First-principles data

| Formula | Space group | System | Method | Ev(rutile TiO2) − Ev at the G0W0 level [eV] | Minimum band offset relative to rutile TiO2 (G0W0) [eV] |
|---|---|---|---|---|---|
| CdGaAlTe4 | I-4 | (103) surface, against: TiO2 | band alignment in G0W0 (on r2SCAN's bands) | -1.71 | -1.71 |
| GaAlTe5(100) surface | #82 | against: TiO2 | band alignment in G0W0 (on r2SCAN's bands) | -1.66 | -1.66 |